First-principles data

We ran PBE on HfSi (hafnium monosilicide) (Cmcm) and found that its density of states N(E) averaged over approximately EF ± 0.4 eV is 0.499 states/eV per atom and its ΔE (vs. Pnma phase) is 362.0 meV atom⁻¹.

We ran PBE on Sc5NiN6 (P-3m1) (remark: doubtful) and found that its density of states N(E) averaged over approximately EF ± 0.4 eV is 0.248 states/eV per atom and its spin polarization near the Fermi level is 81.11 %.

We ran r2SCAN+rVV10 on NaVPO5 (C2/c) (non-spin-polarized) and found that its density of states N(E) averaged over approximately EF ± 0.4 eV is 0.480 states/eV per atom.

We ran PBE on ordered TaW0.5Mo0.5S4 (Pmm2) (uniaxially strained by +1.6% along [100]) and found that its density of states N(E) averaged over approximately EF ± 0.4 eV is 0.405 states/eV per atom.

When Ca3AsNbO7 (I4mm) is calculated with PBE+D3(BJ), the density of states N(E) averaged over approximately EF ± 0.4 eV is 0.069 states/eV per atom.

When TiCuAl4 (Cmme) is calculated with r2SCAN+SOC, the density of states N(E) averaged over approximately EF ± 0.4 eV is 0.548 states/eV per atom.

We ran r2SCAN+rVV10 on Nb2ZrMoO8 (Pmm2) and found that its density of states N(E) averaged over approximately EF ± 0.4 eV is 0.814 states/eV per atom.

We ran PBE on Ti5NbC3N3 (P3m1) (-3% uniaxial deformation along [1-100], cell otherwise fixed) and found that its density of states N(E) averaged over approximately EF ± 0.4 eV is 0.320 states/eV per atom, its energy relative to the unstrained structure is 15.73 meV atom⁻¹ and its uniaxial tensile stress (negative in compression) is -17.04 GPa.

We ran PBE on MnFe2Co8Ni (Cmm2) (ε_biax = -3.6% in the (001) plane, all other strains zero) and found that its density of states N(E) averaged over approximately EF ± 0.4 eV is 1.284 states/eV per atom, its spin polarization near the Fermi level is -23.15 %, its largest on-site spin moment is 2.222 Bohr magnetons and its mean in-plane stress (negative in compression) is -16.72 GPa.

We ran optB88-vdW on Mo3TiS5Se3 (P3m1) and found that its density of states N(E) averaged over approximately EF ± 0.4 eV is 0.218 states/eV per atom.

We ran r²SCAN on ordered WNbGe0.5Si3.5 (Pm) and found that its density of states N(E) averaged over approximately EF ± 0.4 eV is 0.248 states/eV per atom.

We ran PBEsol on BaSr2Ru3O9 (P4/mmm) and found that its density of states N(E) averaged over approximately EF ± 0.4 eV is 0.627 states/eV per atom, its spin polarization near the Fermi level is 0.54 % and its largest on-site spin moment is 1.277 Bohr magnetons.